DFT results

EtCp(ads) → cyclo[C(CHCH3)CHCHCHCH](ads) + H(ads) on Rh(100) by rev-vdW-DF2 (remark: this method missed its lab check) => activation barrier from the adsorbed reactant 0.23 eV
HCN* → CN* + H* over Ir(111) with a CN precoverage of 6.8 per nm², 1.03 nm² cell by RPBE//rev-vdW-DF2 (remark: the barrier may be too high, as the path starts above the reactants' lowest state; the layer rearranges into a higher form than its reference, and a lower one may exist; the search may have missed a lower arrangement of the layer) => activation barrier from the adsorbed reactant 1.68 eV, energy of the transition state relative to the gas-phase reactant 0.93 eV, energy of the transition state less that on the clean surface, both relative to the gas 0.56 eV
surface step BH2OC(CH3)(CHC(CH3)(O))* → BHOC(CH3)(CHC(CH3)(O))* + H* on the Mo(321) surface by RPBE//rev-vdW-DF2 (remark: a lower, chelated state may have been missed) => activation barrier from the adsorbed reactant 0.34 eV
RuF5* → RuF4* + F* on Ru(0001) already carrying 15.7 × 10¹⁴ Zn adatoms/cm², 1.02 nm² cell by r2SCAN+rVV10//rev-vdW-DF2 (remark: the same calculation in rev-vdW-DF2 missed its lab check on clean surfaces' barriers; an adsorbed state may be short-lived; it may split as it lands) => activation barrier from the adsorbed reactant 0.21 eV